Calculated properties

Q: What does our DFT code (PBEsol) give for Si: the Si(001) surface with 1 B, 1 Cl and 2 H added, structure 3a66ed?
A: The energy difference ΔE with respect to the starting configuration is -3.25 eV.

Task: estimate the r2SCAN result for MoNi$_{2}$P$_{3}$ (P$\bar{6}$m2, No. 187).
Answer: E$_{form}$ -0.55 eV atom⁻¹

Task: estimate the PET-OMat, on slabs that it relaxed and DFT didn't result for BaScGe (I4/mmm, No. 139).
Answer: area-weighted surface energy ⟨γ⟩ from the Wulff construction (MLIP-relaxed slabs, no DFT relaxation) 0.22 J/m², fraction of the equilibrium crystal shape covered by its dominant {hkl} family, from slabs relaxed only with a machine-learning potential 77 %, equilibrium crystal shape (ECS) flatness with MLFF-only slab relaxation 6.44, equilibrium morphology elongation from slabs optimized solely with a machine-learned force field 1 and ECS sphericity from surface slabs optimised with an ML potential alone 0.54

Task: estimate the the study of a defect in DD-RSH-CAM (on r2SCAN's structures) result for a chlorine vacancy in K$_{2}$SrCl$_{4}$ (I$\bar{4}$2d, No. 122).
Answer: anion vacancy donor level below the conduction band minimum (DD-RSH-CAM) 1.82 eV, defect acceptor level above the VBM (DD-RSH-CAM) 7.68 eV and DD-RSH-CAM depth of the defect's deepest level from the nearer band edge 1.82 eV

Task: estimate the VASP (PBE) result for ⅓ As + ⅓ F + ⅓ I on Ge(111) at +3% strain (remark: counted from the hydrogen-terminated face).
Answer: surface stress increment 0.498 N/m

Task: estimate the r2SCAN+rVV10 result for KZr$_{2}$TeS$_{3}$ (I4/mmm, No. 139).
Answer: volumetric mass density 4.04 g/cc, energy relative to the most stable decomposition products 80 meV/atom, cohesive energy (E$_{coh}$) 5.11 eV atom⁻¹ and density of states at the Fermi level 0.47 per eV per atom

Task: estimate the optB88-vdW result for ordered BSe$_{0.5}$S$_{0.5}$ (P3m1, No. 156).
Answer: volumetric mass density 3.61 g/cc

Q: What does r2SCAN give for Mg$_{2}$ScSbO$_{6}$ (R3, No. 146)?
A: The E$_{form}$ is -2.73 eV atom⁻¹.

Q: What does r2SCAN give for NaLuO$_{2}$ (R$\bar{3}$m, No. 166)?
A: The optical dielectric constant calculated with r2SCAN is 3.42.

Q: What does our DFT code (PBEsol) give for HfO2: monoclinic HfO2 with 3 O added, in charge state −2, structure 481c8d?
A: The energy difference ΔE with respect to the starting configuration is 1.08 eV.

Task: estimate the RPBE result for the (10$\bar{1}$4) face of ThHfN$_{2}$ (R$\bar{3}$m, No. 166).
Answer: hydrogen adsorption energy calculated with the RPBE functional -0.50 eV

Task: estimate the r2SCAN result for SrPd (Cmcm, No. 63).
Answer: incompressibility 43 GPa